formula, symmetry, case, functional, remark, result
Sn2PtTe6, #164, "-3.6% biaxial strain in the (10-10) plane, other dimensions held", rev-vdW-DF2, -, "DOS within ~0.2 eV of EF 0.517 states/eV per atom; average in-plane normal stress (+ tensile, − compressive) -5.389 GPa"
AgGaS2, R-3m, +0.75% shear strain between [11-20] and [1-100], PBEsol+D3, doubtful, effective mass of electrons 0.32 mₑ
C2H4Sb4, P21/c, -2% biaxial strain in the (010) plane, HSE12s, -, theoretical bandgap energy 0.00 eV
In3B3PSb5, Pmm2, -, r²SCAN, doubtful: it includes the strain energy of another functional's geometry, E_f 0.65 eV per atom
Sc5Ag4In, #123, +1.5% biaxial strain in the (001) plane, r²SCAN, -, unit-cell edge length a 3.485 Å; c-axis length 17.07 Å; ρ 6.178 g cm⁻³; average nearest-neighbor distance ⟨dNN⟩ 2.980 Å; min. In–1NN distance 3.095 Å; maximum first-shell In–neighbour separation r_max 3.506 Å
Cs2IrF6, Fm-3m, +2% biaxial strain in the (111) plane, r²SCAN, doubtful, DOS within ~0.2 eV of EF 0.913 states/eV per atom; strain-induced change in total energy 0.710 meV/atom
Ag7Pt, #12, -, r²SCAN, -, ρ 11.64 g cm⁻³; average nearest-neighbor distance ⟨dNN⟩ 2.855 Å; unit-cell edge length a 9.566 Å; unit-cell parameter b 2.867 Å; c-axis length 10.03 Å; β angle of the conventional unit cell 99.83 deg
C20H10I8O4, #2, -, SevenNet-l3i5+D3(BJ) (machine-learned potential), without LO-TO splitting, ω_max(Γ) 3180 1/cm
Cs2CuAuCl2Br4, #139, -2% uniaxial strain along [100], GGA-PBEsol, -, strain-induced change in total energy 0.819 meV/atom; uniaxial stress (tension positive) -0.425 GPa
Fe9Co2Ni, #123, -, HSE, -, C13 113.2 GPa; C33 243.9 GPa; C44 99.87 GPa; maximum site-projected spin moment 3.166 Bohr magnetons; Hill-averaged Poisson ratio 0.257; longitudinal wave speed cL in a polycrystal 6.046 km/s
SiH3Br, #36, -, PBEsol+D3(BJ), -, harmonic mean of the directional hole effective masses 0.934 mₑ
KInSe2, #166, on the lattice of AgInSe2, GGA-PBEsol, -, C33 102.8 GPa; C44 57.50 GPa; Hill-averaged Poisson ratio 0.358; longitudinal wave speed cL in a polycrystal 4.819 km/s; transverse acoustic velocity vT in polycrystalline form 2.265 km/s; Debye temperature from elastic wave velocities 272.3 K
ordered Ba0.5Sr0.5HfO3, #121, -, GGA-PBEsol, -, wavenumber of the lowest-lying optical phonon at the Brillouin zone centre (negative if imaginary) -41.37 1/cm
LiVSe2, #160, +1.5% biaxial strain in the (0001) plane, mBJ, -, theoretical bandgap energy 0.40 eV
ZrAu2Al, #194, -2.4% biaxial strain in the (0001) plane, DFT-LDA, -, theoretical bandgap energy 0.00 eV
LuGaB2O6, #148, "+3% biaxial strain in the (0001) plane, other dimensions held", HSE, -, theoretical bandgap energy 6.24 eV